DFT results

* Ti3B4 (titanium boride) (space group No. 71), iron dopant on a titanium site (12-fold site), dopant: Fe, 16.7%: mBEEF electronic DOS in a window of about ±0.4 eV centered on the Fermi energy 0.399 states/eV per atom, spin polarization ratio near the Fermi energy 3.53 %, net spin magnetization integrated over the cell 2.849 μ_B, largest single-site spin moment (m_max) 2.718 μ_B
* Y2IrNi intermetallic (space group No. 11), (010)-oriented surface, 4.1-Å-thick slab: DFT-PBEsol surface energy per unit area 1.52 J/m²
* ordered Sr0.5Ca0.5Ag (space group No. 123), (110)-oriented surface, 10.6-Å-thick slab: HLE17 electronic DOS in a window of about ±0.2 eV centered on the Fermi energy 0.751 states/eV per atom
* HMnOCl (space group No. 36), iron dopant on a manganese site, 1 out of 8: r2SCAN+rVV10 (remark: doubtful: it includes the strain energy of another functional's geometry) substitutional energy 1.63 eV
* IrCo (space group R-3m), (10-11) surface, 4.5 Å film: PET-OMat-S (machine-learned potential) surface energy per unit area 2.37 J/m²
* Ni2AgAsO6 (space group No. 146), zinc dopant on a silver site, 1 out of 4: SOGGA net spin magnetization integrated over the cell 7.001 μ_B, largest single-site spin moment (m_max) 1.403 μ_B
* TaTi15Ru12Cu4 intermetallic (space group No. 69): r2SCAN-L electronic DOS in a window of about ±0.4 eV centered on the Fermi energy 0.584 states/eV per atom
* Ca2MnNi4As3 (calcium manganese nickel arsenide) (space group No. 115), neutral hydrogen in an interstitial position, 30-atom supercell, elemental reference states: SOGGA11 (remark: not the ground state; doubtful: it includes the strain energy of another functional's geometry) formation energy 0.02 eV